According to HSE06+D3(BJ), PN2Cl5 (P1) (remark: doubtful) has a hole effective mass (harmonic mean over directions) of 5.705 m₀.
According to PET-OMat-S (machine-learned potential), ordered CaAg3Al0.5Ga1.5 (P-6m2) has a bulk modulus B0 of 68 GPa.
At the DD-RSH-CAM level, FrK2F3 (P-3m1) (+2.4% [0001] uniaxial strain, lateral dimensions fixed) (remark: doubtful: the differences between the cells may be largely numerical noise or rounding) shows a calculated lowest direct band-gap energy E_dir of 10.97 eV.
According to WC, Ge2Si5C (Cmm2) (remark: doubtful: it includes the strain energy of another functional's geometry) has a formation energy from the elements of 0.2 eV/atom.
At the r2SCAN+rVV10 level, SnSb2S2Te2 (R3m) (uniaxial strain ε = +2.4% along [1-100]) shows a cell volume per atom of 29 Å3/atom.
According to DFT (PBEsol), Cd3In3Bi3SeS2 (Cm) (remark: without LO-TO splitting) has a highest-frequency Γ mode without LO–TO splitting of 261 cm^-1.
According to hybrid DFT (HSE06), Zr2VMn (R-3m) (lattice fixed to that of Zr2VW) has a density of states within about 0.4 eV of the Fermi energy of 0.624 states/eV per atom, an electron spin polarization in an energy window around EF of -17.82 % and a largest local magnetic moment (spin contribution) of 4.398 μB.
At the hybrid DFT (HSE06) level, ordered Sn0.5Si0.5HfO4 (Cmmm) (lattice fixed to that of SnGe2SiO8) shows a calculated band gap Eg of 4.2 eV.
At the DFT (PBEsol) level, TaRuP (F-43m) (remark: without LO-TO splitting) shows a highest-frequency Γ mode without LO–TO splitting of 290 cm^-1.
According to DFT (PBEsol), ordered Mg0.4Hg0.2Zn0.4Se (R3m) (uniaxial strain ε = +3% along [11-20]) has a calculated lowest direct band-gap energy E_dir of 0.444 eV.
According to DFT (PBEsol), K2Ba2BiSb (P-4m2) ((2+2) SL) has a cell volume per atom of 46 Å3/atom.
At the LAK level, Ta3Rh (Pm-3n) shows a cell volume per atom of 18 Å3/atom.
According to DFT (PBEsol), LiYF4 (P4/mmm) (remark: doubtful) has a CBM effective mass of 1.07 m₀.
According to DFT (PBEsol), Hf2InN (R3m) has a cell volume per atom of 16 Å3/atom.
At the DFT-LDA level, anatase-type SnO2 (I4_1/amd) shows a formation energy from the elements of -1.8 eV/atom. When SnO2 (rutile, P42/mnm) is measured, the formation enthalpy is -138.8 kcal/mol.
At the DFT (r2SCAN) level, Cd3PI3 (Pm) (remark: without LO-TO splitting) shows a highest-frequency Γ mode without LO–TO splitting of 338 cm^-1.